Computed values

Q: What does r2SCAN meta-GGA give for a K interstitial defect in ferroelectric orthorhombic zirconium dioxide?
A: The closest potassium–oxygen distance, charge state +1 is 2.28 Å and the closest potassium–oxygen distance, charge state 0 is 2.29 Å.

Q: What does DD-RSH-CAM give for K on the Si site in sinoite (disilicon dinitride oxide)?
A: The closest potassium–oxygen distance, charge state +3 is 2.46 Å, the off-centre displacement of the K atom at charge +3 is 2.72 Å, the closest potassium–oxygen distance, charge state +2 is 2.34 Å, the off-centre displacement of the K atom at charge +2 is 2.65 Å, the closest potassium–oxygen distance, charge state +1 is 2.34 Å and the off-centre displacement of the K atom at charge +1 is 2.36 Å.

Task: estimate the r2SCAN meta-GGA result for a K interstitial defect in cassiterite (stannic oxide).
Answer: closest potassium–oxygen distance, charge state +1 2.25 Å

Q: What does DD-RSH-CAM give for a K interstitial defect in cuprite (copper(I) oxide) (remark: the guest may have taken a host atom's site; this charge state isn't settled)?
A: The closest potassium–oxygen distance, charge state +1 is 2.38 Å.

Task: estimate the DD-RSH-CAM result for K on the Si site in low quartz (silicon dioxide) (remark: this charge state isn't settled).
Answer: closest potassium–oxygen distance, charge state +3 2.46 Å, off-centre displacement of the K atom at charge +3 2.15 Å, closest potassium–oxygen distance, charge state +2 2.49 Å, off-centre displacement of the K atom at charge +2 2.03 Å, closest potassium–oxygen distance, charge state +1 2.48 Å and off-centre displacement of the K atom at charge +1 2.03 Å

Q: What does r2SCAN meta-GGA give for K on the Mg site in magnesia (MgO) (space group Fm-3m, No. 225)?
A: The closest potassium–oxygen distance, charge state 0 is 2.23 Å and the off-centre displacement of the K atom at charge 0 is 0.04 Å.

Q: What does r2SCAN meta-GGA give for K on Y's site in cubic Y2O3 (space group Ia-3) (on the 8a site with 6 O neighbours at a mean 2.28 Å)?
A: The closest potassium–oxygen distance, charge state -1 is 2.56 Å and the off-centre displacement of the K atom at charge -1 is 0.01 Å.

Q: What does DD-RSH-CAM give for K on Ti's site in anatase TiO2 (space group I41/amd) (remark: this charge state isn't settled)?
A: The closest potassium–oxygen distance, charge state +3 is 2.47 Å, the off-centre displacement of the K atom at charge +3 is 1.22 Å, the closest potassium–oxygen distance, charge state +2 is 2.46 Å, the off-centre displacement of the K atom at charge +2 is 1.48 Å, the closest potassium–oxygen distance, charge state -1 is 2.34 Å and the off-centre displacement of the K atom at charge -1 is 0.96 Å.

Task: estimate the DD-RSH-CAM result for interstitial K in B-Ta2O5 (space group C2/c) (remark: this charge state isn't settled).
Answer: closest potassium–oxygen distance, charge state +1 2.23 Å, closest potassium–oxygen distance, charge state 0 2.23 Å and closest potassium–oxygen distance, charge state -1 2.24 Å